tetragonal Cl5Cs2OW (I4mm) was studied in r2SCAN+U+rVV10 shifted to the HSE06 gap, where its index of refraction at 589 nm for light polarized perpendicular to the c-axis equals 1.90 and its RI at 589 nm (along c) equals 1.93.

Within DFT-r2SCAN, rhombohedral F12Fr2Ga3K (R-3m) is found to have a F 2p electron count per atom (filled states) of 5.7 and an occupied F 2p band centre relative to the VBM of -1.33 eV.

Within DFT-r2SCAN, ScMoC2 (P63/mmc) is found to have a rigidity modulus of 94.5 GPa, an E-modulus of 252 GPa, a Poisson coefficient of 0.33, a ρ of 6.18 g cm⁻³, a bulk modulus B of 255 GPa and a universal anisotropic index of 1.7.

Within DFT-r2SCAN, monoclinic Ca2O5Pu (C2/c) is found to have a density-of-states mass of conduction electrons of 12 mₑ, a CB effective density of states at 300 K of 1.1e+21 per cm³, an energy separation to the next conduction band of the same spin of 0.00 eV, a hole DOS effective mass of 31 mₑ, an effective density of states for holes at T = 300 K of 4.3e+21 per cm³ and a separation of the two highest valence bands in the VBM spin channel of 0.00 eV.

Within DFT-r2SCAN, trigonal Ga2Pt2ScY (P-3m1) is found to have a mean Bader atomic volume of yttrium of 15.2 Å^3, a mean Bader atomic volume of scandium of 10.4 Å^3, a mean Bader atomic volume of platinum of 26.7 Å^3 and a mean Bader atomic volume of gallium of 16.0 Å^3.

Within DFT-r2SCAN, Sr3Rh3P (C2/m) is found to have a V_zz at the P nucleus of 2.66 ×10²¹ V/m² and a P-site field-gradient asymmetry parameter of 0.50.

Within DFT-r2SCAN, LiCd4Ge5O14(OH) (P-1) is found to have a dE_g/dP of 19.9 meV/GPa, a calculated dE_g/d ln V of -1.72 eV, a calculated dE_g^dir/d ln V of -1.80 eV and a bulk modulus B of 86.5 GPa.

C16H12BrNO3 (P-1) was studied in r2SCAN+rVV10, where its average C Bader charge equals 0.20 e, its average H Bader charge equals 0.16 e, its average O Bader charge equals -1.20 e, its average N Bader charge equals -1.36 e and its average Br Bader charge equals -0.09 e.

Within DFT-r2SCAN, orthorhombic MoNbSi (Pnma) is found to have a Nb 4d partial density of states at the Fermi level per eV per Nb atom of 0.87, a Mo 4d partial density of states at the Fermi level per eV per Mo atom of 0.94 and a Si 3p partial density of states at the Fermi level per eV per Si atom of 0.099.

tetragonal Ta4W (I4/m) was studied in DFT-r2SCAN, where its mean Bader atomic volume of tantalum equals 17.1 Å^3 and its mean Bader atomic volume of tungsten equals 19.7 Å^3.

Within r2SCAN+rVV10, tetragonal ordered Na0.5Li0.5InTe2 (I-4) is found to have an occupied Te 5p band centre relative to the VBM of -1.46 eV.

orthorhombic PdPt4Zr (Cmcm) was studied in DFT-r2SCAN, where its Zr 4d partial density of states at the Fermi level per eV per Zr atom equals 0.28, its Pd 4d partial density of states at the Fermi level per eV per Pd atom equals 0.49 and its Pt 5d partial density of states at the Fermi level per eV per Pt atom equals 0.53.